{"formula": "a-InGaZnO₄", "case": "O atom (bonded to 2 Ga and 1 Zn; 3.42 Å from the defect) at interstitial H (charge -1; as a hydroxyl; nearest metals Ga at 2.5 Å, Ga at 2.7 Å, In at 2.7 Å, Zn at 2.7 Å and Ga at 2.8 Å)", "xc": "r2SCAN", "remark": "not checked against measurements; a learned potential made the glass; it may ionize in a larger cell; metals trap two of the electrons, and in HSE06 such forms are almost never as stable as charge +1; includes a lasting rearrangement of the glass; without the cell's charged background, about 0.2 eV higher per unit of positive charge; with the core hole its sign may differ", "initial-state chemical shift of the O 1s binding energy from its mean in the defect-free film [eV]": 0.60, "O 1s binding energy shift in the initial-state approximation, relative to the same atom without the defect [eV]": 0.09}
{"formula": "a-In–Ga–Zn–O with cation ratio In:Ga:Zn = 1:3:6", "case": "O atom (bonded to 1 In, 1 Ga and 1 Zn; 2.66 Å from the defect) at interstitial H (charge +1; as a hydroxyl; nearest metals Ga at 2.4 Å, In at 2.6 Å, In at 2.6 Å, Zn at 2.7 Å and Zn at 2.9 Å)", "xc": "r2SCAN", "remark": "not checked against measurements; a learned potential made the glass; without the cell's charged background, about 0.2 eV higher per unit of positive charge; with the core hole its sign may differ", "initial-state chemical shift of the O 1s binding energy from its mean in the defect-free film [eV]": -0.40, "O 1s binding energy shift in the initial-state approximation, relative to the same atom without the defect [eV]": 0.28}
{"formula": "amorphous gallium zinc oxide with an atomic Ga:Zn ratio of 1:2", "case": "O atom (bonded to 2 Ga and 2 Zn; to 2 Ga and 1 Zn without the defect; 2.66 Å from the defect) at an O vacancy holding two H (charge 0; as two H on metals; the missing O was bonded to 2 Ga and 1 Zn; nearest metals Ga at 1.8 Å, Zn at 2.0 Å, Zn at 2.5 Å, Zn at 2.6 Å and Zn at 3.5 Å)", "xc": "r2SCAN", "remark": "not checked against measurements; a learned potential made the glass; includes a lasting rearrangement of the glass; with the core hole its sign may differ", "initial-state chemical shift of the O 1s binding energy from its mean in the defect-free film [eV]": 0.12, "O 1s binding energy shift in the initial-state approximation, relative to the same atom without the defect [eV]": -0.27}
{"formula": "amorphous In-Ga-Zn oxide (In:Ga:Zn = 2:1:1)", "case": "O atom (bonded to 2 In and 2 Zn; 3.42 Å from the defect) at interstitial H (charge -1; as a hydroxyl; nearest metals Zn at 2.5 Å, Ga at 2.8 Å, In at 2.8 Å, In at 3.0 Å and In at 3.0 Å)", "xc": "r2SCAN", "remark": "not checked against measurements; a learned potential made the glass; it may ionize in a larger cell; metals trap two of the electrons, and in HSE06 such forms are almost never as stable as charge +1; without the cell's charged background, about 0.2 eV higher per unit of positive charge; with the core hole its sign may differ", "initial-state chemical shift of the O 1s binding energy from its mean in the defect-free film [eV]": -0.47, "O 1s binding energy shift in the initial-state approximation, relative to the same atom without the defect [eV]": -0.58}
{"formula": "a-In–Ga–Zn–O with cation ratio In:Ga:Zn = 3:1:2", "case": "O atom (bonded to 3 In and 1 Zn; 3.99 Å from the defect) at interstitial H (charge +1; as a hydroxyl; nearest metals Zn at 2.4 Å, In at 2.5 Å, Ga at 2.6 Å, Ga at 2.9 Å and In at 2.9 Å)", "xc": "r2SCAN", "remark": "not checked against measurements; a learned potential made the glass; includes a lasting rearrangement of the glass; without the cell's charged background, about 0.2 eV higher per unit of positive charge; with the core hole its sign may differ", "initial-state chemical shift of the O 1s binding energy from its mean in the defect-free film [eV]": 0.14, "O 1s binding energy shift in the initial-state approximation, relative to the same atom without the defect [eV]": -0.11}
{"formula": "a-In–Ga–Zn–O with cation ratio In:Ga:Zn = 1:1:2", "case": "O atom (bonded to 2 Ga and 1 Zn; 3.71 Å from the defect) at interstitial H (charge -1; as H on metal; nearest metals Zn at 1.7 Å, In at 1.9 Å, Zn at 3.2 Å, Ga at 3.3 Å and Ga at 3.3 Å)", "xc": "r2SCAN", "remark": "not checked against measurements; a learned potential made the glass; usually not the lowest form at this charge; without the cell's charged background, about 0.2 eV higher per unit of positive charge; with the core hole its sign may differ", "initial-state chemical shift of the O 1s binding energy from its mean in the defect-free film [eV]": 0.39, "O 1s binding energy shift in the initial-state approximation, relative to the same atom without the defect [eV]": -0.02}
{"formula": "amorphous indium zinc oxide with an atomic In:Zn ratio of 1:2", "case": "O atom (bonded to 2 In and 2 Zn; 2.82 Å from the defect) at interstitial H (charge -1; as H on metal; nearest metals Zn at 1.7 Å, Zn at 1.7 Å, Zn at 1.8 Å, Zn at 2.8 Å and In at 3.2 Å)", "xc": "r2SCAN", "remark": "not checked against measurements; a learned potential made the glass; it may ionize in a larger cell; usually not the lowest form at this charge; without the cell's charged background, about 0.2 eV higher per unit of positive charge; with the core hole its sign may differ", "initial-state chemical shift of the O 1s binding energy from its mean in the defect-free film [eV]": -0.07, "O 1s binding energy shift in the initial-state approximation, relative to the same atom without the defect [eV]": -0.14}
{"formula": "amorphous In-Zn oxide (In:Zn = 1:3)", "case": "O atom (bonded to 2 In and 2 Zn; 3.78 Å from the defect) at an O vacancy (charge 0; the missing O was bonded to 1 In and 3 Zn; nearest metals In at 1.7 Å, Zn at 1.8 Å, Zn at 1.9 Å, Zn at 2.3 Å and Zn at 3.4 Å)", "xc": "r2SCAN", "remark": "not checked against measurements; a learned potential made the glass; with the core hole its sign may differ", "initial-state chemical shift of the O 1s binding energy from its mean in the defect-free film [eV]": -0.11, "O 1s binding energy shift in the initial-state approximation, relative to the same atom without the defect [eV]": -0.08}
{"formula": "amorphous In-Ga-Zn oxide (In:Ga:Zn = 1:1:4)", "case": "O atom (neighbours Zn at 1.83 Å (which has 3 O), Zn at 1.92 Å (4 O), In at 2.12 Å (6 O), Zn at 2.50 Å (5 O); 3.26 Å from the defect) at an O vacancy holding one H (charge +1; as H on metal; the missing O was bonded to 1 In and 2 Zn; nearest metals Zn at 1.8 Å, In at 2.0 Å, Zn at 3.0 Å, Zn at 3.1 Å and Ga at 3.1 Å)", "xc": "r2SCAN", "remark": "not checked against measurements; a learned potential made the glass; without the cell's charged background, about 0.2 eV higher per unit of positive charge; with the core hole its sign may differ", "initial-state chemical shift of the O 1s binding energy from its mean in the defect-free film [eV]": 0.12, "O 1s binding energy shift in the initial-state approximation, relative to the same atom without the defect [eV]": 0.47}
{"formula": "a-In–Ga–Zn–O with cation ratio In:Ga:Zn = 4:2:3", "case": "O atom (bonded to 1 In, 1 Ga and 2 Zn; 3.08 Å from the defect) at interstitial H (charge -1; as a hydroxyl; nearest metals Ga at 2.4 Å, Zn at 2.6 Å, Zn at 2.8 Å, In at 2.9 Å and Ga at 3.0 Å)", "xc": "r2SCAN", "remark": "not checked against measurements; a learned potential made the glass; metals trap two of the electrons, and in HSE06 such forms are almost never as stable as charge +1; without the cell's charged background, about 0.2 eV higher per unit of positive charge; with the core hole its sign may differ", "initial-state chemical shift of the O 1s binding energy from its mean in the defect-free film [eV]": -0.05, "O 1s binding energy shift in the initial-state approximation, relative to the same atom without the defect [eV]": 0.08}
{"formula": "amorphous indium gallium oxide with an atomic In:Ga ratio of 1:5", "case": "O atom (bonded to 1 In and 3 Ga; 2.52 Å from the defect) at an O vacancy (charge +2; the missing O was bonded to 2 In and 2 Ga; nearest metals Ga at 2.0 Å, In at 2.4 Å, In at 3.0 Å, Ga at 3.1 Å and In at 3.3 Å)", "xc": "r2SCAN", "remark": "not checked against measurements; a learned potential made the glass; includes a lasting rearrangement of the glass; without the cell's charged background, about 0.2 eV higher per unit of positive charge; with the core hole its sign may differ", "initial-state chemical shift of the O 1s binding energy from its mean in the defect-free film [eV]": 0.21, "O 1s binding energy shift in the initial-state approximation, relative to the same atom without the defect [eV]": 0.57}
{"formula": "amorphous In-Ga-Zn oxide (In:Ga:Zn = 5:1:3)", "case": "O atom (bonded to 2 In and 2 Zn; 3.21 Å from the defect) at an O vacancy holding one H (charge -1; as H on metal; the missing O was bonded to 3 In and 1 Zn; nearest metals In at 1.9 Å, Zn at 2.3 Å, In at 2.3 Å, In at 2.5 Å and In at 3.7 Å)", "xc": "r2SCAN", "remark": "not checked against measurements; a learned potential made the glass; it may ionize in a larger cell; metals trap two of the electrons, and in HSE06 such forms are almost never as stable as charge +1; without the cell's charged background, about 0.2 eV higher per unit of positive charge; with the core hole its sign may differ", "initial-state chemical shift of the O 1s binding energy from its mean in the defect-free film [eV]": -0.11, "O 1s binding energy shift in the initial-state approximation, relative to the same atom without the defect [eV]": -0.18}
{"formula": "amorphous In-Ga-Zn oxide (In:Ga:Zn = 2:1:3)", "case": "O atom (bonded to 1 Ga and 2 Zn; to 2 Ga and 1 Zn without the defect; 1.61 Å from the defect) at interstitial H (charge -1; as a hydroxyl; nearest metals Ga at 2.4 Å, Zn at 2.5 Å, Zn at 2.5 Å, In at 2.5 Å and Zn at 2.6 Å)", "xc": "r2SCAN", "remark": "not checked against measurements; a learned potential made the glass; it may ionize in a larger cell; metals trap two of the electrons, and in HSE06 such forms are almost never as stable as charge +1; includes a lasting rearrangement of the glass; without the cell's charged background, about 0.2 eV higher per unit of positive charge; with the core hole its sign may differ", "initial-state chemical shift of the O 1s binding energy from its mean in the defect-free film [eV]": -0.52, "O 1s binding energy shift in the initial-state approximation, relative to the same atom without the defect [eV]": -0.92}
{"formula": "a-In–Ga–Zn–O with cation ratio In:Ga:Zn = 2:2:1", "case": "O atom (bonded to 1 In, 2 Ga and 1 Zn; 3.31 Å from the defect) at interstitial H (charge -1; as H on metal; nearest metals Ga at 1.7 Å, Zn at 1.7 Å, In at 3.0 Å, Ga at 3.0 Å and In at 3.2 Å)", "xc": "r2SCAN", "remark": "not checked against measurements; a learned potential made the glass; usually not the lowest form at this charge; includes a lasting rearrangement of the glass; without the cell's charged background, about 0.2 eV higher per unit of positive charge; with the core hole its sign may differ", "initial-state chemical shift of the O 1s binding energy from its mean in the defect-free film [eV]": 0.22, "O 1s binding energy shift in the initial-state approximation, relative to the same atom without the defect [eV]": 0.00}
{"formula": "amorphous indium zinc oxide with an atomic In:Zn ratio of 1:1", "case": "O atom (bonded to 1 In and 3 Zn; 3.31 Å from the defect) at interstitial H (charge -1; as a hydroxyl; nearest metals Zn at 2.5 Å, In at 2.6 Å, In at 2.7 Å, Zn at 2.8 Å and In at 2.8 Å)", "xc": "r2SCAN", "remark": "not checked against measurements; a learned potential made the glass; it may ionize in a larger cell; metals trap two of the electrons, and in HSE06 such forms are almost never as stable as charge +1; includes a lasting rearrangement of the glass; without the cell's charged background, about 0.2 eV higher per unit of positive charge; with the core hole its sign may differ", "initial-state chemical shift of the O 1s binding energy from its mean in the defect-free film [eV]": -0.13, "O 1s binding energy shift in the initial-state approximation, relative to the same atom without the defect [eV]": -0.26}
{"formula": "amorphous In-Ga-Zn oxide (In:Ga:Zn = 3:2:1)", "case": "O atom (bonded to 2 In and 2 Ga; 3.76 Å from the defect) at interstitial H (charge +1; as a hydroxyl; nearest metals In at 2.6 Å, Ga at 2.6 Å, In at 2.8 Å, In at 3.1 Å and In at 3.1 Å)", "xc": "r2SCAN", "remark": "not checked against measurements; a learned potential made the glass; includes a lasting rearrangement of the glass; without the cell's charged background, about 0.2 eV higher per unit of positive charge; with the core hole its sign may differ", "initial-state chemical shift of the O 1s binding energy from its mean in the defect-free film [eV]": -0.05, "O 1s binding energy shift in the initial-state approximation, relative to the same atom without the defect [eV]": 0.03}